{"formula": "amorphous InGaZnO4", "case": "O atom (of a hydroxyl; neighbours Zn at 2.00 Å (which has 4 O), Zn at 2.15 Å (4 O), In at 2.18 Å (6 O); H at 0.979 Å; 0.98 Å from the defect) at interstitial H (charge +1; as a hydroxyl; nearest metals Zn at 2.5 Å, Zn at 2.5 Å, In at 2.6 Å, Zn at 2.7 Å and Ga at 3.1 Å), broadened by 1 eV, energy scale aligned to the experimental peak of ZnO", "xc": "LAK with a full core hole on r2SCAN geometries", "remark": "such values missed their lab check; a learned potential made the glass; includes a lasting rearrangement of the glass", "onset of the O K-edge absorption (where the cross-section reaches 0.25 Mb) [eV]": 533.78, "centroid of the O K-edge absorption (over 528 to 548 eV) [eV]": 539.34, "peak energy of the O K-edge absorption (1st of 2 peaks) [eV]": 536.7, "peak energy of the O K-edge absorption (2nd of 2 peaks) [eV]": 538.3}